| formula | space group | system | functional | computed bandgap energy [eV] | experimental value |
|---|---|---|---|---|---|
| HfCrAg | P4/nmm, No. 129 | fixed HfNbAg cell | HSE03 | 0.00 | - |
| hexagonal BN | - | +3% shear deformation between [1-100] and [0001] | HSE06 | 5.53 | unstrained BN (hexagonal, P63/mmc): band gap = 6.4 eV (approximate) |